First-principles data

| Crystal | System | Method | Remark | Result |
|---|---|---|---|---|
| amorphous SiO₂ surface bearing 4.1 OH groups per nm² | reaction O-H* + O-Zr(NMe2)3* → (O)2Zr(NMe2)2* + HNMe2 (later ligand exchange; following O-H* + Zr(NMe2)4 → O-Zr(NMe2)3* + HNMe2; the grafted Zr is bonded to one O of the surface), 1.45 nm² cell | transition-state theory on RPBE//r2SCAN+rVV10 | r2SCAN+rVV10 missed its lab check on barriers; may be largely strain; one patch of a glass that a learned potential made | log₁₀ of the first-order rate constant for barrier crossing at 100 °C, in s⁻¹ 9.4; log₁₀ of the first-order rate constant for barrier crossing at 200 °C, in s⁻¹ 10.0; log₁₀ of the first-order rate constant for barrier crossing at 300 °C, in s⁻¹ 10.5; log₁₀ of the first-order rate constant for barrier crossing at 400 °C, in s⁻¹ 10.8 |
| Si(001)-(2×1), bare except at the reaction site | reaction SiCl3* → SiCl2* + Cl* (decomposition of an adsorbed fragment; the group's Cl moves to a surface Si atom that is two bonds from its site, and its Si atom bonds to a surface Si atom that is two bonds from its site) at the two atoms of one dimer (Si-SiCl3 and Si-Cl), 2.36 nm² cell | transition-state theory on rev-vdW-DF2//r2SCAN+rVV10 | r2SCAN+rVV10 missed its lab check on barriers; a state with two lone dangling bonds may have a lower, spin-polarized form | log₁₀ of the first-order rate constant for barrier crossing at 400 °C, in s⁻¹ 7.2; log₁₀ of the first-order rate constant for barrier crossing at 600 °C, in s⁻¹ 8.6; log₁₀ of the first-order rate constant for barrier crossing at 800 °C, in s⁻¹ 9.4; log₁₀ of the first-order rate constant for barrier crossing at 1000 °C, in s⁻¹ 10.0 |
| Si₀.₅Ge₀.₅(100)-(2×1):Cl (one Cl per dimer atom) | etch step (*Si)GeCl3 → *SiCl + GeCl2(g) (GeCl2 leaving; once the site has reacted with 2 HCl), at the Ge that starts bonded to Cl at 2.15, Cl at 2.16, Cl at 2.16 and Si at 2.45 Å, whose 2.16 Å bond breaks, whose 2.45 Å bond breaks, 1.22 nm² cell | transition-state theory on r2SCAN+rVV10 | this method missed its lab check on barriers; includes the strain of a crowded layer; one random arrangement of the alloy | base-10 logarithm of the rate constant k (s⁻¹) for crossing the activation barrier at 25 °C -1.5; base-10 logarithm of the rate constant k (s⁻¹) for crossing the activation barrier at 250 °C 4.7; base-10 logarithm of the rate constant k (s⁻¹) for crossing the activation barrier at 600 °C 8.0 |
| H-terminated Ge(110) (one H per surface Ge atom) | etch step (*Ge)(*GeH)2GeH + HF(g) + NH3(g) → (*Ge)(*GeH)2GeF + H2(g) + NH3(g) (HF replacing H, with NH3 as the proton's relay), 1.36 nm² cell | transition-state theory on HSE06-D3(BJ)//r2SCAN+rVV10 with a CCSD(T) cluster correction | r2SCAN+rVV10 missed its lab check on barriers | log10 of the rate constant in s⁻¹ for passage from the adsorbed state through the TS at 25 °C -17.4; log10 of the rate constant in s⁻¹ for passage from the adsorbed state through the TS at 250 °C -5.0; log10 of the rate constant in s⁻¹ for passage from the adsorbed state through the TS at 600 °C 1.6 |